Calculated properties

Cmce Ba2PdF6(100) on F-43m HfPdSn(100)
functional: r²SCAN+rVV10 with HSE06 band edges
valence offset (film less substrate): -2.69 eV
conduction offset (film less substrate): 0.76 eV

Pnma SrHfO3(001) on Fd-3m MgAl2O4(110)
functional: r²SCAN+rVV10 with HSE06 band edges
valence offset (film less substrate): 0.14 eV
conduction offset (film less substrate): -1.39 eV

F-43m ZnSe(110) on F-43m GaP(110)
functional: hybrid DFT (HSE06)
valence offset (film less substrate): -0.47 eV

zinc selenide (110)/Sr3SiO(100) interface
functional: r²SCAN+rVV10 with HSE06 band edges
valence offset (film less substrate): -1.81 eV
conduction offset (film less substrate): -0.15 eV

zinc tin arsenide (100)/zinc selenide (100) interface, lattice match 2
functional: hybrid DFT (HSE06)
remark: not checked against measurements
valence offset (film less substrate): 1.38 eV
conduction offset (film less substrate): -0.30 eV

Zn3Mo2O9(001)/calcium molybdate (001) interface
functional: r²SCAN+rVV10 with HSE06 band edges
valence offset (film less substrate): 1.11 eV
conduction offset (film less substrate): 0.69 eV

gallium antimonide (110)/magnesium oxide (100) interface
functional: r²SCAN+rVV10 with HSE06 band edges
valence offset (film less substrate): 1.84 eV
conduction offset (film less substrate): -4.23 eV

cubic gallium nitride (111)B/boron phosphide (111)A interface, lattice match 4
functional: r²SCAN+rVV10
remark: not checked against measurements
valence offset (film less substrate): -1.82 eV
conduction offset (film less substrate): -1.05 eV

I4/mmm SrO2(001) on P63mc CdBr2(0001) [4H polytype]
functional: r²SCAN+rVV10 with HSE06 band edges
valence offset (film less substrate): 1.82 eV
conduction offset (film less substrate): 2.64 eV

CaCd2Sb2(0001)/BaAgP(0001) interface
functional: r²SCAN+rVV10 with HSE06 band edges
valence offset (film less substrate): -0.48 eV
conduction offset (film less substrate): -0.64 eV

copper indium sulfide (110)/silicon(110) interface
functional: r²SCAN+rVV10 with HSE06 band edges
valence offset (film less substrate): -0.53 eV
lab value: the interface of Si with CuInS2: valence band offset 0.08 eV (in size, core-level XPS)

zinc tin arsenide (100)/AlGaAs2(001) [zincblende (100)] interface, lattice match 4
functional: hybrid DFT (HSE06)
remark: not checked against measurements
valence offset (film less substrate): 0.33 eV
conduction offset (film less substrate): -0.78 eV

silver thioarsenate (110)/ScAlCO(01-12) interface
functional: r²SCAN+rVV10 with HSE06 band edges
valence offset (film less substrate): -1.01 eV
conduction offset (film less substrate): -0.59 eV

magnesium germanium phosphide (100)/magnesium germanium arsenide (100) interface, lattice match 3
functional: hybrid DFT (HSE06)
remark: not checked against measurements
valence offset (film less substrate): -0.46 eV
conduction offset (film less substrate): 0.10 eV

bismuth sulfide (100)/Ga2AsP(100) [zincblende (110)] interface
functional: r²SCAN+rVV10 with HSE06 band edges
valence offset (film less substrate): -1.34 eV

magnesium germanium arsenide (001)/zinc tin arsenide (100) interface
functional: r²SCAN+rVV10 with dielectric-dependent hybrid r²SCAN band edges
remark: not checked against measurements
valence offset (film less substrate): -0.34 eV
conduction offset (film less substrate): 0.72 eV

AlGaAs2(112) [zincblende (110)]/CsAgO(110) interface
functional: r²SCAN+rVV10 with HSE06 band edges
valence offset (film less substrate): -0.08 eV
conduction offset (film less substrate): -1.06 eV

F-43m CdSe(100) on F-43m GaSb(100), fit 2
functional: r²SCAN+rVV10
valence offset (film less substrate): -1.09 eV

cubic hafnium oxide (111)/Li2CeP2(0001) interface
functional: r²SCAN+rVV10 with HSE06 band edges
valence offset (film less substrate): -3.51 eV
conduction offset (film less substrate): 0.48 eV

F-43m AgI(110) on P-4m2 InGaSb2(100) [zincblende (110)]
functional: hybrid DFT (HSE06)
remark: not checked against measurements
valence offset (film less substrate): -1.24 eV
conduction offset (film less substrate): 0.91 eV

LSO(11-1)/tin selenide (111) (Cmcm) interface
functional: r²SCAN+rVV10 with HSE06 band edges
valence offset (film less substrate): -3.51 eV
conduction offset (film less substrate): 2.51 eV

tin diselenide (0001)/rhombohedral indium monoselenide (0001) interface
functional: r²SCAN+rVV10 with HSE06 band edges
valence offset (film less substrate): -0.82 eV
conduction offset (film less substrate): -0.68 eV

strontium telluride (100)/yttrium oxyorthogermanate (10-1) interface
functional: r²SCAN+rVV10 with HSE06 band edges
valence offset (film less substrate): 3.21 eV
conduction offset (film less substrate): -0.45 eV

tellurium dioxide (101)/magnesium antimonate (100) interface
functional: r²SCAN+rVV10 with HSE06 band edges
valence offset (film less substrate): 1.78 eV
conduction offset (film less substrate): 2.63 eV